* K2H2SeS [#1]: HSE06 (remark: doubtful: it includes the strain energy of another functional's geometry) E_mix (ref. KHSe and KHS, both Cc) 0.374 meV per atom